Calculated properties

Crystal	System	Method	Remark	⁶⁷Zn NMR quadrupolar coupling parameter C_Q [MHz]
amorphous ternary oxide containing gallium and zinc in a mole ratio of 1 to 1	Zn atom (bonded to 4 O and 1 H; to 4 O without the defect; 1.89 Å from the defect) at interstitial H (charge -1; as H on metal; nearest metals Zn at 1.7 Å, Zn at 1.9 Å, Ga at 2.4 Å, Ga at 3.2 Å and Zn at 3.3 Å)	HSE06 on r2SCAN geometries	such values missed their lab check; a learned potential made the glass; usually not the lowest form at this charge	-16.6